{"formula": "CuGaSi2O6", "sg": "C2/c", "case": "on the lattice of CuAlSi2O6", "xc": "DFT (PBE)", "effective mass of electrons [m₀]": 0.63}
{"formula": "La4N3F3", "sg": "P2/m", "case": "-1.5% biaxial strain in the (001) plane", "xc": "DFT (r2SCAN)", "effective mass of electrons [m₀]": 0.67}